Simulation summary

* beta-silyl rubidium, (100) facet, 13.8 Å thick film: TASK computed band gap 3.32 eV
* rhombohedral SrCa2Zn2Si2 (R-3m, no. 166), (11-20) facet, 10.4 Å thick film: HSE06 computed band gap 0.00 eV
* InAl5PAs5 (Cm): PBE0@PBE computed band gap 2.75 eV
* Zr6CO2, (10-10)-cut slab, ~15 Å thick, indexed on the ordered crystal's axes, outermost O replaced by S: HSEsol computed band gap 0.00 eV
* trigonal Cu3Al (P3m1, no. 156), (11-20) facet, 4.0 Å thick film: GGA-PBEsol computed band gap 0.00 eV
* chalcopyrite ZnSiSb2, (110) facet, 6.4 Å thick film: optB88-vdW computed band gap 0.00 eV
* rhombohedral MgPt2Zn2Ga2 (R-3m, no. 166), (11-20) facet, 8.6 Å thick film: r2SCAN+D3(BJ)-ATM computed band gap 0.00 eV
* cubic V3Zn2N (P4_132, no. 213), (001) facet, 6.5 Å thick film: r²SCAN computed band gap 0.00 eV
* CdZn3S3Te (Imm2): HSE06 computed band gap 1.38 eV
* trigonal Rb2KTaNb2O9 (P3m1, no. 156): SOGGA11-X computed band gap 5.70 eV
* trigonal Pd2TeSe6 (P-31m, no. 162), (0001) facet, 9.7 Å thick film: HSE06 computed band gap 0.00 eV
* TiRu2Al (P4/mmm): LDA computed band gap 0.00 eV
* monoclinic Mg2Sn2GeO8 (C2/m, no. 12), (100) facet, 15.0 Å thick film: r2SCAN+rVV10 computed band gap 3.12 eV
* D024 ZrPt3 (P63/mmc), (0001) surface, 16.2 Å film: HSE06 computed band gap 0.00 eV
* Hf3Te2 (I4/mmm): HISS computed band gap 0.00 eV
* In6Ga2As4SbP3 (Fmm2): HSE06 computed band gap 0.75 eV
* rhombohedral BaNiSn2 (R-3m, no. 166), (11-20) facet, 8.7 Å thick film: HSE06 computed band gap 0.00 eV
* hexagonal CaCuSb (P6_3/mmc, no. 194), (11-20) facet, 4.4 Å thick film: HSE03+SOC computed band gap 1.43 eV
* rhombohedral MgSc2O (R3m, no. 160), (11-20) facet, 4.8 Å thick film: GGA-PBEsol computed band gap 0.00 eV
* orthorhombic BaY3Ru (Pmma, no. 51), (001) facet, 6.6 Å thick film: HISS computed band gap 0.00 eV
* rhombohedral Ba2MgAu (R3m, no. 160), (11-20) facet, 14.2 Å thick film: HSE06 computed band gap 0.00 eV
* monoclinic Ag4Hg2SiGeS2Te6 (Cm, no. 8): r²SCAN computed band gap 0.32 eV
* monoclinic Pt2Ni2Cu5Al (C2, no. 5), (100) facet, 4.2 Å thick film: HSE06 computed band gap 0.00 eV
* Cu2Ga2TeS3 (C2): GGA-PBEsol computed band gap 0.58 eV
* tetragonal Mn2AgAl3 (P4/mmm, no. 123), (110) facet, 7.8 Å thick film: GGA-PBEsol computed band gap 0.00 eV
* Mg2TaN3 (C2/m), (010) surface, 9.2 Å film: HSE06 computed band gap 1.48 eV
* Ba5Sr2, (11-20)-cut slab, ~10 Å thick ({110} of the parent cubic lattice), outermost Ba replaced by K: HSE06 computed band gap 0.00 eV
* beta-NaFeO2-type cadmium germanium nitride: evGW0@PBEsol computed band gap 1.97 eV
* tetragonal Zr4Ru (I4/m, no. 87), (100) facet, 11.7 Å thick film: HSE06 computed band gap 0.00 eV
* tetragonal MgNbPt2 (P4/mmm, no. 123), (110) facet, 4.0 Å thick film: HSE06 computed band gap 0.00 eV
* orthorhombic Ni3PdCu (Cmcm, no. 63): r²SCAN computed band gap 0.00 eV
* cubic KHgTlTe (F-43m, no. 216), (110) facet, 5.7 Å thick film: r²SCAN (remark: doubtful: the cells may differ in a second way, such as a distortion that only some of them made, so their differences needn't come from the stated change) computed band gap 1.57 eV